Computed values

crystal & space group & method & result \\
\hline
SrSn2Br6·5H2O & C2/c & r²SCAN+rVV10 & per-atom electron population of the occupied Sn(5s) states 1.9; occupied Sn 5s band center relative to the valence band maximum -4.57 eV; per-atom electron population of the occupied Sn(5p) states 1.2; occupied Sn 5p band center relative to the valence band maximum -2.58 eV; per-atom electron population of the occupied O(2p) states 5.0; occupied O 2p band center relative to the valence band maximum -4.92 eV \\
orthorhombic CuAu₃Ga₂ & Pmmn & r2SCAN & per-atom electron population of the occupied Cu(3d) states 9.8; barycentre of the filled part of the Cu 3d band referenced to the Fermi energy -2.53 eV; per-atom electron population of the occupied Au(5d) states 9.6; barycentre of the filled part of the Au 5d band referenced to the Fermi energy -5.04 eV; per-atom electron population of the occupied Ga(4s) states 1.3; barycentre of the filled part of the Ga 4s band referenced to the Fermi energy -6.48 eV \\